1. Ni$_{13}$Tm$_{3}$B$_{2}$ (P6/mmm): DFT-r2SCAN mean Bader basin volume (Tm) 14.1 Å³, mean Bader basin volume (Ni) 12.6 Å³, mean Bader basin volume (B) 7.6 Å³
2. NiCo$_{2}$ (I4/mmm): DFT-r2SCAN site moments (Co) 1.98 μB, site moments (Ni) 0.77 μB
3. AuMn$_{4}$Ti$_{5}$ (P4/mmm): DFT-r2SCAN mean interband ε2 from 800 to 2500 nm 40
4. VHfCa$_{2}$O$_{6}$ (P2$_{1}$/c): r2SCAN+U gap slope with pressure -8.8 meV/GPa, calculated gap slope with log volume 1.59 eV, calculated least direct gap slope with log volume 0.60 eV, log moment slope with log volume 0.37, hydrostatic bulk modulus 181 GPa